First-principles data

| Compound | Space group | observed | Theory | Theoretical bandgap [eV] |
|---|---|---|---|---|
| zinc-blende indium phosphide | - | band gap = 1.34 eV (298 K) | GLLB-SC | 1.47 |
| ZrTi₃VN₅ | I4mm | - | HSE03 | 0.00 |